Computed values

At the PBE+D3(BJ) level, a free-standing 2D crystal of hafnium disulfide (P6_3/mmc, hexagonal) (4-layer stack) shows an EA of 6.0 eV.
According to PBEsol+U, Ba3CaTi4O12 (Im-3m) (remark: doubtful) has a hole effective mass mh* harmonically averaged over directions of 1.115 mₑ.
According to LDA, the (100) facet of LaSbTe (P4/nmm, tetragonal) (8.8 Å thick) (remark: doubtful: it includes the strain energy of another functional's geometry) has a specific surface energy of 0.9 J m-2.
At the PET-OMAD-S (machine-learned potential) level, the (11-20) facet of NaBeAs (P6_3/mmc, hexagonal) (5.7 Å thick) shows a specific surface energy of 0.9 J m-2.